## MnTiO3 (P-1, #2)
r²SCAN+U results
Néel temperature: 26 K
max. magnon speed: 4.2 km/s
minimum magnon velocity v_min: 0.39 km/s
experimental value: MnTiO3 (R-3): Néel temperature = 65 K

## Ti4Co2In5 (P2/m, #10)
r²SCAN + spin-orbit coupling results
magnetocrystalline anisotropy coefficient: 0.054 MJ/m³
E_MAE: 0.033 meV per magnetic atom

## Ag2HgO2 (P43212, #96)
r2SCAN results
mercury electric field gradient (V_zz): -49.1 ×10²¹ V/m²
quadrupole asymmetry parameter for mercury: 0.27
modulus of the mercury nuclear quadrupole coupling e²Qq/h: 459 MHz
max. NQR freq. (Hg): 232 MHz

## Sm5Ga3 (I4/mcm, #140)
r2SCAN results
enthalpy of formation: -0.55 eV per atom

## Amm2 BaTiO3(010) on R-3m Bi2Te3(0001)
r²SCAN+rVV10 with HSE06 band edges results
valence band offset ΔE_v (positive if lower in Bi2Te3): -2.04 eV
conduction band offset ΔE_c (positive if lower in Bi2Te3): 1.39 eV

## HfPd6Au2 (C2/m, #12)
r2SCAN results
modulus of the gold nuclear quadrupole coupling e²Qq/h: 142 MHz
max. NQR freq. (Au): 71.0 MHz

## Ag2HgSiTeS3 (Cm)
r²SCAN+rVV10 results
quadrupole asymmetry parameter for silicon: 0.06

## Y3Au3Sb4 (I-43d), 197Au Mössbauer spectrum
r2SCAN results
Mössbauer quadrupole splitting of gold: 0.14 mm/s
gold electric field gradient (V_zz): 1.32 ×10²¹ V/m²
quadrupole asymmetry parameter for gold: 0.00